Computed values

| Formula | Symmetry | System | Functional | Remark | Result |
|---|---|---|---|---|---|
| a-In–Ga–Zn–O with cation ratio In:Ga:Zn = 2:2:1 | - | O atom (bonded to 3 In and 1 Ga at 1.86 to 2.41 Å), quenched structure 8, no defects | r²SCAN | such values missed their lab check; a learned potential made the glass | ¹⁷O NMR quadrupolar coupling parameter C_Q -2.96 MHz; ηQ 0.70 |
| Zr5Sb4 | P63/mcm | r2SCAN structure | r²SCAN | - | ρ₀λ product along a (constant mean free path approximation) 26.1 ×10⁻¹⁶ Ω m²; resistivity–mean free path product for transport along c, constant-λ approximation 12.4 ×10⁻¹⁶ Ω m²; ρ·λ (constant-MFP model, with ρ taken as 3/Tr σ) 19.1 ×10⁻¹⁶ Ω m² |